First-principles data

r2SCAN+rVV10 predicts that hexagonal MoTe₂(0001) deposited on tetragonal ZrO₂(101) has an ideal work of separation of 0.514 J/m², a shortest nearest-neighbor distance across the interface of 3.26 angstrom and an interface dipole potential of -0.504 eV.
r2SCAN+rVV10 gives cubic RbBr(110) deposited on hexagonal K₃P(0001), coincidence cell 2 an ideal work of separation of 0.327 J/m², a shortest nearest-neighbor distance across the interface of 3.14 angstrom and an interface dipole potential of -0.273 eV.
r2SCAN+rVV10 gives Fm-3m CsF(100) on P4/nmm BaZrN2(001) an ideal work of separation of 0.780 J/m², a shortest nearest-neighbor distance across the interface of 2.69 angstrom and an interface dipole potential of -0.610 eV.
r2SCAN+rVV10 gives orthorhombic V₂MoO₈(010) deposited on orthorhombic Ta₃N₅(001) an ideal work of separation of 1.41 J/m², a shortest nearest-neighbor distance across the interface of 1.98 angstrom and an interface dipole potential of 1.96 eV.
r2SCAN+rVV10 predicts that hcp Er(0001) deposited on cubic Cs₂SnCl₆(111) (remark: this method failed a lab check: work of separation) has an ideal work of separation of 2.35 J/m².
r2SCAN+rVV10 gives tetragonal LuPO₄(110) deposited on rhombohedral CuInO₂(011̄2), coincidence cell 2 an ideal work of separation of 0.821 J/m², a shortest nearest-neighbor distance across the interface of 2.22 angstrom and an interface dipole potential of -0.0242 eV.
r2SCAN+rVV10 gives Fm-3m NaF(100) on P21/c HfO2(11-1) an ideal work of separation of 0.695 J/m², a shortest nearest-neighbor distance across the interface of 2.24 angstrom and an interface dipole potential of -2.22 eV.
r2SCAN+rVV10 gives tetragonal ZnGeAs₂(110) deposited on cubic GaAs(110) an ideal work of separation of 1.67 J/m², a shortest nearest-neighbor distance across the interface of 2.42 angstrom and an interface dipole potential of 0.0766 eV.